According to r2SCAN meta-GGA, IrTaO4 in I41md has a highest longitudinal piezoelectric constant e of 1.21 C m⁻², a longitudinal piezoelectric d constant maximised over direction of 6.1 pC/N, a largest shear component of the piezoelectric strain tensor of 7.7 pC/N, an unsigned hydrostatic piezo coefficient dh of 1.6 pC/N, a maximum g33 over all directions of 35.3 mV m/N and a maximum k_t² of 2.4 %.

At the r2SCAN+U and HSE06 level, BaMnO3 in P63cm, hexagonal shows a highest longitudinal piezoelectric constant e of 1.54 C m⁻², a longitudinal piezoelectric d constant maximised over direction of 7.5 pC/N, a largest shear component of the piezoelectric strain tensor of 4.3 pC/N, an unsigned hydrostatic piezo coefficient dh of 10.6 pC/N, a maximum g33 over all directions of 18.0 mV m/N and a maximum clamped-film piezoelectric constant e31,f of 0.32 C m⁻².

According to r2SCAN meta-GGA, chalcopyrite MgP2Sn has a highest longitudinal piezoelectric constant e of 0.14 C m⁻², a longitudinal piezoelectric d constant maximised over direction of 1.7 pC/N, a largest shear component of the piezoelectric strain tensor of 3.3 pC/N, an unsigned hydrostatic piezo coefficient dh of 0.0 pC/N, a maximum g33 over all directions of 17.8 mV m/N and a maximum k_t² of 0.2 %.

At the r2SCAN+U and HSE06 level, LiO7P2V in P21, monoclinic shows a highest longitudinal piezoelectric constant e of 0.34 C m⁻², a longitudinal piezoelectric d constant maximised over direction of 2.6 pC/N, a largest shear component of the piezoelectric strain tensor of 3.5 pC/N, an unsigned hydrostatic piezo coefficient dh of 4.1 pC/N, a maximum g33 over all directions of 46.9 mV m/N and a maximum k_t² of 1.4 %.

According to r2SCAN+rVV10 and r2SCAN, Ag2CuTaTe4 in P-42m, tetragonal has a highest longitudinal piezoelectric constant e of 0.11 C m⁻², a longitudinal piezoelectric d constant maximised over direction of 4.7 pC/N, a largest shear component of the piezoelectric strain tensor of 11.3 pC/N, an unsigned hydrostatic piezo coefficient dh of 0.0 pC/N, a maximum g33 over all directions of 67.4 mV m/N and a maximum k_t² of 0.4 %.

According to r2SCAN meta-GGA, LaGeBO5 in P31 has a highest longitudinal piezoelectric constant e of 0.27 C m⁻², a longitudinal piezoelectric d constant maximised over direction of 2.2 pC/N, a largest shear component of the piezoelectric strain tensor of 4.5 pC/N, an unsigned hydrostatic piezo coefficient dh of 0.8 pC/N, a maximum g33 over all directions of 21.6 mV m/N and a maximum k_t² of 0.3 %.

At the r2SCAN meta-GGA level, Mg2AlSbO6 in R3 shows a highest longitudinal piezoelectric constant e of 0.66 C m⁻², a longitudinal piezoelectric d constant maximised over direction of 2.5 pC/N, a largest shear component of the piezoelectric strain tensor of 3.0 pC/N, an unsigned hydrostatic piezo coefficient dh of 0.8 pC/N, a maximum g33 over all directions of 22.9 mV m/N and a maximum k_t² of 1.2 %.

According to r2SCAN meta-GGA, ordered Hf0.5Ti0.5O2 in P1, triclinic has a highest longitudinal piezoelectric constant e of 1.76 C m⁻², a longitudinal piezoelectric d constant maximised over direction of 9.8 pC/N, a largest shear component of the piezoelectric strain tensor of 20.4 pC/N, an unsigned hydrostatic piezo coefficient dh of 5.5 pC/N, a maximum g33 over all directions of 33.4 mV m/N and a maximum k_t² of 3.9 %.

At the r2SCAN meta-GGA level, Hf2Pd2GaSb in I-42d shows a highest longitudinal piezoelectric constant e of 0.37 C m⁻², a longitudinal piezoelectric d constant maximised over direction of 2.5 pC/N, a largest shear component of the piezoelectric strain tensor of 4.6 pC/N, an unsigned hydrostatic piezo coefficient dh of 0.0 pC/N, a maximum g33 over all directions of 13.0 mV m/N and a maximum k_t² of 0.3 %.

According to r2SCAN meta-GGA, CdMgO4Zn2 in I-42m, tetragonal has a highest longitudinal piezoelectric constant e of 0.99 C m⁻², a longitudinal piezoelectric d constant maximised over direction of 8.7 pC/N, a largest shear component of the piezoelectric strain tensor of 15.6 pC/N, an unsigned hydrostatic piezo coefficient dh of 0.0 pC/N, a maximum g33 over all directions of 98.2 mV m/N and a maximum k_t² of 5.9 %.

According to r2SCAN meta-GGA, half-Heusler TiRhSb in F-43m has a highest longitudinal piezoelectric constant e of 1.05 C m⁻², a longitudinal piezoelectric d constant maximised over direction of 8.0 pC/N, a largest shear component of the piezoelectric strain tensor of 13.8 pC/N, an unsigned hydrostatic piezo coefficient dh of 0.0 pC/N, a maximum g33 over all directions of 33.1 mV m/N and a maximum k_t² of 2.0 %.

At the r2SCAN meta-GGA level, Cu3TaTeSe3 in R3m shows a highest longitudinal piezoelectric constant e of 0.16 C m⁻², a longitudinal piezoelectric d constant maximised over direction of 3.3 pC/N, a largest shear component of the piezoelectric strain tensor of 5.5 pC/N, an unsigned hydrostatic piezo coefficient dh of 1.6 pC/N, a maximum g33 over all directions of 50.4 mV m/N and a maximum k_t² of 0.6 %.

At the r2SCAN+rVV10 and r2SCAN level, B2BaSe4 in Cc, monoclinic shows a highest longitudinal piezoelectric constant e of 0.41 C m⁻², a longitudinal piezoelectric d constant maximised over direction of 24.3 pC/N, a largest shear component of the piezoelectric strain tensor of 33.0 pC/N, an unsigned hydrostatic piezo coefficient dh of 7.5 pC/N, a maximum g33 over all directions of 260 mV m/N and a maximum k_t² of 5.8 %.

According to r2SCAN meta-GGA, Ba3MgTiWO9 in P63mc has a highest longitudinal piezoelectric constant e of 0.30 C m⁻², a longitudinal piezoelectric d constant maximised over direction of 1.4 pC/N, a largest shear component of the piezoelectric strain tensor of 1.5 pC/N, an unsigned hydrostatic piezo coefficient dh of 0.7 pC/N, a maximum g33 over all directions of 7.0 mV m/N and a maximum k_t² of 0.2 %.

At the r2SCAN meta-GGA level, KNdO12P4 in P21, monoclinic shows a highest longitudinal piezoelectric constant e of 0.33 C m⁻², a longitudinal piezoelectric d constant maximised over direction of 4.4 pC/N, a largest shear component of the piezoelectric strain tensor of 5.7 pC/N, an unsigned hydrostatic piezo coefficient dh of 3.8 pC/N, a maximum g33 over all directions of 69.7 mV m/N and a maximum k_t² of 1.9 %.

According to r2SCAN+rVV10 and r2SCAN, C6H15NO8 in P21, monoclinic has a highest longitudinal piezoelectric constant e of 0.73 C m⁻², a longitudinal piezoelectric d constant maximised over direction of 9.0 pC/N, an unsigned hydrostatic piezo coefficient dh of 9.5 pC/N, a maximum g33 over all directions of 180 mV m/N, a maximum k_t² of 11.7 % and a maximum clamped-film piezoelectric constant e31,f of 0.12 C m⁻².

According to r2SCAN meta-GGA, beta-Li3O4V has a highest longitudinal piezoelectric constant e of 0.72 C m⁻², a longitudinal piezoelectric d constant maximised over direction of 10.8 pC/N, a largest shear component of the piezoelectric strain tensor of 12.8 pC/N, an unsigned hydrostatic piezo coefficient dh of 1.9 pC/N, a maximum g33 over all directions of 145 mV m/N and a maximum k_t² of 7.2 %.

At the r2SCAN meta-GGA level, OZn in P3m1, trigonal shows a highest longitudinal piezoelectric constant e of 1.17 C m⁻², a longitudinal piezoelectric d constant maximised over direction of 10.0 pC/N, a largest shear component of the piezoelectric strain tensor of 14.6 pC/N, an unsigned hydrostatic piezo coefficient dh of 0.0 pC/N, a maximum g33 over all directions of 98.1 mV m/N and a maximum k_t² of 6.7 %.

At the r2SCAN meta-GGA level, ordered In0.5Al0.5N in Pna21, orthorhombic shows a highest longitudinal piezoelectric constant e of 1.20 C m⁻², a longitudinal piezoelectric d constant maximised over direction of 5.4 pC/N, a largest shear component of the piezoelectric strain tensor of 7.4 pC/N, an unsigned hydrostatic piezo coefficient dh of 0.0 pC/N, a maximum g33 over all directions of 49.5 mV m/N and a maximum k_t² of 4.3 %.

At the r2SCAN meta-GGA level, CuGa3P2Se2 in P-4m2, tetragonal shows a highest longitudinal piezoelectric constant e of 0.08 C m⁻², a longitudinal piezoelectric d constant maximised over direction of 0.7 pC/N, a largest shear component of the piezoelectric strain tensor of 1.2 pC/N, an unsigned hydrostatic piezo coefficient dh of 0.0 pC/N, a maximum g33 over all directions of 6.8 mV m/N and a maximum k_t² of 0.0 %.

At the r2SCAN meta-GGA level, B6Ba3F2O11 in P21, monoclinic shows a highest longitudinal piezoelectric constant e of 0.19 C m⁻², a longitudinal piezoelectric d constant maximised over direction of 2.1 pC/N, a largest shear component of the piezoelectric strain tensor of 5.6 pC/N, an unsigned hydrostatic piezo coefficient dh of 0.5 pC/N, a maximum g33 over all directions of 26.5 mV m/N and a maximum k_t² of 0.3 %.

According to r2SCAN meta-GGA, ordered Mg0.5Hg0.5S in R3m, rhombohedral has a highest longitudinal piezoelectric constant e of 0.52 C m⁻², a longitudinal piezoelectric d constant maximised over direction of 10.6 pC/N, a largest shear component of the piezoelectric strain tensor of 19.9 pC/N, an unsigned hydrostatic piezo coefficient dh of 0.4 pC/N, a maximum g33 over all directions of 96.2 mV m/N and a maximum k_t² of 2.7 %.

According to r2SCAN+rVV10 and r2SCAN, AgBiS8Y4 in R3m, rhombohedral has a highest longitudinal piezoelectric constant e of 0.37 C m⁻², a longitudinal piezoelectric d constant maximised over direction of 4.4 pC/N, a largest shear component of the piezoelectric strain tensor of 5.1 pC/N, an unsigned hydrostatic piezo coefficient dh of 3.1 pC/N, a maximum g33 over all directions of 33.5 mV m/N and a maximum k_t² of 1.0 %.

According to r2SCAN+U and HSE06, LiO3U in R3c, rhombohedral has a highest longitudinal piezoelectric constant e of 3.44 C m⁻² and a maximum g33 over all directions of 35.6 mV m/N.

At the r2SCAN+rVV10 and r2SCAN level, Ag2S2Se2SnSr in C2, monoclinic shows a highest longitudinal piezoelectric constant e of 0.39 C m⁻², a longitudinal piezoelectric d constant maximised over direction of 13.6 pC/N, a largest shear component of the piezoelectric strain tensor of 39.5 pC/N, an unsigned hydrostatic piezo coefficient dh of 4.7 pC/N, a maximum g33 over all directions of 91.5 mV m/N and a maximum k_t² of 1.4 %.

At the r2SCAN+U and HSE06 level, CaFe2O12Si4 in C2, monoclinic shows a highest longitudinal piezoelectric constant e of 0.72 C m⁻², a longitudinal piezoelectric d constant maximised over direction of 5.0 pC/N, a largest shear component of the piezoelectric strain tensor of 9.4 pC/N, an unsigned hydrostatic piezo coefficient dh of 2.2 pC/N, a maximum g33 over all directions of 57.9 mV m/N and a maximum k_t² of 3.1 %.

According to r2SCAN meta-GGA, CdGe2P4Zn in I-4, tetragonal has a highest longitudinal piezoelectric constant e of 0.02 C m⁻², a longitudinal piezoelectric d constant maximised over direction of 0.1 pC/N, a largest shear component of the piezoelectric strain tensor of 1.6 pC/N, an unsigned hydrostatic piezo coefficient dh of 0.0 pC/N, a maximum g33 over all directions of 1.3 mV m/N and a maximum k_t² of 0.0 %.

At the r2SCAN meta-GGA level, BeS in R3m, rhombohedral shows a highest longitudinal piezoelectric constant e of 0.28 C m⁻², a longitudinal piezoelectric d constant maximised over direction of 1.6 pC/N, a largest shear component of the piezoelectric strain tensor of 2.6 pC/N, an unsigned hydrostatic piezo coefficient dh of 0.0 pC/N, a maximum g33 over all directions of 24.6 mV m/N and a maximum k_t² of 0.6 %.

At the r2SCAN+rVV10 and r2SCAN level, As2CuGa3Te2 in P-4m2, tetragonal shows a highest longitudinal piezoelectric constant e of 0.19 C m⁻², a longitudinal piezoelectric d constant maximised over direction of 2.0 pC/N, a largest shear component of the piezoelectric strain tensor of 3.6 pC/N, an unsigned hydrostatic piezo coefficient dh of 0.0 pC/N, a maximum g33 over all directions of 16.2 mV m/N and a maximum k_t² of 0.2 %.

At the r2SCAN meta-GGA level, Be2Si2As3P in C2 shows a highest longitudinal piezoelectric constant e of 0.23 C m⁻², a longitudinal piezoelectric d constant maximised over direction of 1.4 pC/N, a largest shear component of the piezoelectric strain tensor of 2.2 pC/N, an unsigned hydrostatic piezo coefficient dh of 0.3 pC/N, a maximum g33 over all directions of 14.6 mV m/N and a maximum k_t² of 0.3 %.

According to r2SCAN+rVV10 and PBEsol+U, Ba3S7V2 in P63, hexagonal has a highest longitudinal piezoelectric constant e of 0.23 C m⁻², a longitudinal piezoelectric d constant maximised over direction of 6.8 pC/N, a largest shear component of the piezoelectric strain tensor of 9.8 pC/N, an unsigned hydrostatic piezo coefficient dh of 2.9 pC/N, a maximum g33 over all directions of 42.5 mV m/N and a maximum k_t² of 0.5 %.

According to r2SCAN+rVV10 and r2SCAN, As4Sn3 in P-43m, cubic has a highest longitudinal piezoelectric constant e of 0.34 C m⁻², a longitudinal piezoelectric d constant maximised over direction of 4.9 pC/N, a largest shear component of the piezoelectric strain tensor of 8.6 pC/N, an unsigned hydrostatic piezo coefficient dh of 0.0 pC/N, a maximum g33 over all directions of 31.8 mV m/N and a maximum k_t² of 0.8 %.